rev-vdW-DF2 predicts that adsorbed CF2CO on Ru(0001) has a shortest O-Ru distance (adsorbate O, surface Ru) of 2.08 Å, a shortest C-Ru distance (adsorbate C, surface Ru) of 2.06 Å, an O-C bond length of the adsorbed species of 1.30 Å, an adsorbate C–C bond length of 1.47 Å and a maximum C-F bond length within the adsorbate of 1.41 Å.